{"formula": "full-Heusler MnIr2Al", "xc": "GGA-PBEsol", "remark": "without LO-TO splitting", "highest Γ-point phonon frequency [cm-1]": 322}
{"formula": "MgHg3RhNi", "sg": "C2/m, monoclinic", "case": "under an applied pressure of 8 GPa", "xc": "MACE-MPA-0 (machine-learned potential)", "remark": "without LO-TO splitting", "highest Γ-point phonon frequency [cm-1]": 326}
{"formula": "Ag2CdSiSe4", "sg": "I-42m, tetragonal", "xc": "B3LYP+SOC", "remark": "without LO-TO splitting", "highest Γ-point phonon frequency [cm-1]": 392}
{"formula": "ordered Na0.4K0.6Br", "sg": "C2/m, monoclinic", "xc": "MACE-MPA-0 (machine-learned potential)", "remark": "without LO-TO splitting", "highest Γ-point phonon frequency [cm-1]": 142}
{"formula": "CuPbBi", "sg": "F-43m, cubic", "case": "under an applied pressure of 3 GPa", "xc": "HSE", "remark": "without LO-TO splitting", "highest Γ-point phonon frequency [cm-1]": 111}
{"formula": "MoPt3", "sg": "Pmmn", "case": "-0.8% biaxial strain in the (100) plane", "xc": "PET-OMat-S (machine-learned potential)", "remark": "without LO-TO splitting", "highest Γ-point phonon frequency [cm-1]": 203}
{"formula": "Al4N3P", "sg": "I-42m, tetragonal", "xc": "GGA-PBEsol", "remark": "without LO-TO splitting", "highest Γ-point phonon frequency [cm-1]": 656}
{"formula": "RaAuSF", "sg": "P4/nmm, tetragonal", "xc": "GGA-PBEsol", "remark": "without LO-TO splitting", "highest Γ-point phonon frequency [cm-1]": 269}
{"formula": "InGa3N2As2", "sg": "R3m, rhombohedral", "xc": "r²SCAN", "remark": "without LO-TO splitting", "highest Γ-point phonon frequency [cm-1]": 573}
{"formula": "TaMoSi2", "sg": "Pmm2, orthorhombic", "xc": "GGA-PBEsol", "remark": "without LO-TO splitting", "highest Γ-point phonon frequency [cm-1]": 422}
{"formula": "Ti2ZnSn", "sg": "P4/mmm, tetragonal", "xc": "GGA-PBEsol", "remark": "without LO-TO splitting", "highest Γ-point phonon frequency [cm-1]": 298}
{"formula": "sodium nickel oxide (NaNiO2)", "sg": "P2_1/c, monoclinic", "case": "shear strain of +1.5% between the [100] and [010] directions", "xc": "GGA-PBEsol", "remark": "without LO-TO splitting", "highest Γ-point phonon frequency [cm-1]": 554}
{"formula": "KTlPb2Cl6", "sg": "R3, rhombohedral", "case": "+3% biaxial strain parallel to (10-10)", "xc": "GGA-PBEsol", "remark": "without LO-TO splitting", "highest Γ-point phonon frequency [cm-1]": 229}
{"formula": "Cu2GeS2Te", "sg": "Imm2, orthorhombic", "case": "-2% [010] uniaxial strain", "xc": "GGA-PBEsol", "remark": "without LO-TO splitting", "highest Γ-point phonon frequency [cm-1]": 374}
{"formula": "MgCo5", "sg": "P-62m, hexagonal", "case": "in the MgRh5 lattice", "xc": "r²SCAN", "remark": "doubtful: a control may not isolate what it is meant to, or may not be quite as described; without LO-TO splitting", "highest Γ-point phonon frequency [cm-1]": 302}
{"formula": "W2Re2S7Se", "sg": "P3m1, trigonal", "xc": "rVV10", "remark": "without LO-TO splitting", "highest Γ-point phonon frequency [cm-1]": 409}
{"formula": "Rh2PtCuAl4", "sg": "R-3m, rhombohedral", "xc": "HISS", "remark": "without LO-TO splitting", "highest Γ-point phonon frequency [cm-1]": 334}
{"formula": "Al6Si5", "sg": "R-3c, rhombohedral", "case": "(0001) biaxial strain, ε_∥ = -2.4%, ε_⊥ = 0", "xc": "MACE-MPA-0 (machine-learned potential)", "remark": "without LO-TO splitting", "highest Γ-point phonon frequency [cm-1]": 417}
{"formula": "brookite (titanium dioxide)", "case": "shear strain of +2.25% between the [100] and [001] directions", "experiment": "unstrained TiO2 (rutile, P42/mnm): highest zone-centre phonon = 826 cm⁻¹ (B2g, highest Raman-active mode)", "xc": "r²SCAN", "remark": "without LO-TO splitting", "highest Γ-point phonon frequency [cm-1]": 861}
{"formula": "Mo3B4", "sg": "Immm, orthorhombic", "xc": "r²SCAN", "remark": "without LO-TO splitting", "highest Γ-point phonon frequency [cm-1]": 773}
{"formula": "LiHg2AlSe4", "sg": "I-4, tetragonal", "case": "+3% biaxial strain parallel to (110)", "xc": "r²SCAN", "remark": "without LO-TO splitting", "highest Γ-point phonon frequency [cm-1]": 350}
{"formula": "K2Li2SeTe", "sg": "P4mm", "case": "-1.2% uniaxial strain along [110]", "xc": "r²SCAN", "remark": "without LO-TO splitting", "highest Γ-point phonon frequency [cm-1]": 353}
{"formula": "ordered InSe0.5S0.5", "sg": "P3m1, trigonal", "xc": "BEEF-vdW", "remark": "without LO-TO splitting", "highest Γ-point phonon frequency [cm-1]": 258}
{"formula": "SnIn4Te7", "sg": "P-3m1, trigonal", "xc": "rVV10", "remark": "without LO-TO splitting", "highest Γ-point phonon frequency [cm-1]": 137}
{"formula": "NbRuNiAl", "sg": "I-4m2, tetragonal", "case": "under an applied pressure of 4 GPa", "xc": "HSE", "remark": "without LO-TO splitting", "highest Γ-point phonon frequency [cm-1]": 352}
{"formula": "Cu3VS3Se", "sg": "R3m, rhombohedral", "case": "+0.75% [11-20] uniaxial strain", "xc": "GGA-PBEsol", "remark": "without LO-TO splitting", "highest Γ-point phonon frequency [cm-1]": 444}
{"formula": "Cu2CdSnSeSTe2", "sg": "Cm, monoclinic", "xc": "GGA-PBEsol", "remark": "without LO-TO splitting", "highest Γ-point phonon frequency [cm-1]": 285}
{"formula": "MgTlP", "sg": "P4/nmm, tetragonal", "xc": "LDA", "remark": "without LO-TO splitting", "highest Γ-point phonon frequency [cm-1]": 311}
{"formula": "Sb3Se2", "sg": "R-3m, rhombohedral", "xc": "GGA-PBEsol", "remark": "without LO-TO splitting", "highest Γ-point phonon frequency [cm-1]": 172}
{"formula": "Sc3GaO", "sg": "Pm-3m, cubic", "case": "in the Sc3FeO lattice", "xc": "GGA-PBEsol", "remark": "without LO-TO splitting", "highest Γ-point phonon frequency [cm-1]": 549}
{"formula": "TiIrRhPb", "sg": "I-4m2", "xc": "HSE12", "remark": "without LO-TO splitting", "highest Γ-point phonon frequency [cm-1]": 246}
{"formula": "Rb2HgF6", "sg": "Fm-3m, cubic", "xc": "r²SCAN", "remark": "without LO-TO splitting", "highest Γ-point phonon frequency [cm-1]": 469}